Ge7S2SeTe4 (R3m) (+1.6% biaxial strain in the (0001) plane, other dimensions held) was studied in r²SCAN, where its mean distance to the nearest neighbour equals 2.726 Å, its shortest distance from Ge to its first shell of neighbours equals 2.600 Å and its longest distance from Ge to its first shell of neighbours equals 3.315 Å.